Computed values

HSE06 predicts that the niobium-nitrogen pair (NbHf–NO) in m-HfO2 (remark: N_O–Nb_Hf(+6) may not be converged) has a total magnetic moment in charge state +6 of 0 μB. HSE06 gives the vacancy-carbon pair (VO–CAl) in alpha-Al2O3 (remark: C_Al–v_O(+3) may not be converged; C_Al–v_O can rearrange into a lower defect) a total magnetic moment in charge state +3 of 0 μB. HSE06 gives Cl on O's site next to interstitial O in monoclinic ZrO2 (space group P21/c) a total magnetic moment in charge state +1 of 0 μB, a total magnetic moment in charge state -1 of 0 μB and a total magnetic moment in charge state -2 of 1 μB. HSE06 predicts that the beryllium-lithium pair (Be_i–Li_Ga) in GaN (remark: Li_Ga–Be_i can rearrange into a lower defect) has a total magnetic moment in charge state +1 of 1 μB. HSE06 gives the hafnium-carbon pair (HfSi–CO) in low quartz (SiO2) (remark: C_O–Hf_Si(+2) may not be converged; the host may rearrange around C_O–Hf_Si(+2)) a total magnetic moment in charge state +2 of 0 μB. HSE06 predicts that the carbon-platinum pair (C_i–Pt_Si) in Si (remark: Pt_Si–C_i can rearrange into a lower defect) has a total magnetic moment in charge state +1 of 1 μB and a total magnetic moment in charge state -1 of 1 μB. HSE06 gives the hydrogen-vacancy pair (H_i–V_Si) in 4H-SiC (remark: v_Si–H_i can rearrange into a lower defect) a total magnetic moment in charge state 0 of 1 μB, a total magnetic moment in charge state -2 of 1 μB and a total magnetic moment in charge state -3 of 0 μB. HSE06 gives the zirconium-nitrogen pair (ZrGa–NO) in monoclinic Ga2O3 a total magnetic moment in charge state +2 of 0 μB, a total magnetic moment in charge state +1 of 1 μB and a total magnetic moment in charge state 0 of 0 μB.